subsurface interstitial N under the Rh(111) surface, the most weakly bound atom of an adsorbed layer of 5.3 N atoms/nm² (3 per cell), with the others left on the surface, most stable site 2.15 to 4.3 Å deep
functional: rev-vdW-DF2
smallest of the three nitrogen vibration frequencies in the rigid-lattice approximation: 475 cm^-1
middle of the three vibrational frequencies of N (host atoms fixed): 475 cm^-1
vibrational wavenumber of N in the frozen host (highest of its three modes): 499 cm^-1